According to rigid-ion Morse (force field), MgZn3O4 in Cm (uniaxial strain ε = +1% along [001]) has a strain energy of 0.352 meV/atom and a uniaxial stress (+ tensile, − compressive) of 0.970 GPa. At the PW91 level, BaSrZrSnO6 in F-43m (uniaxial strain ε = +3% along [001]) shows a strain energy of 8.803 meV/atom and a uniaxial stress (+ tensile, − compressive) of 6.382 GPa. At the PET-OMAD-S (machine-learned potential) level, LuRuB in P-62m ((0001) plane strained biaxially by -2%) shows a strain energy of 8.680 meV/atom and a mean in-plane normal stress in the tension-positive convention of -5.145 GPa. According to GFN1-xTB (tight binding), Bi3Te2Se in P3m1 ((0001) plane strained biaxially by -2.4%) has a strain energy of 6.164 meV/atom and a mean in-plane normal stress in the tension-positive convention of -1.384 GPa.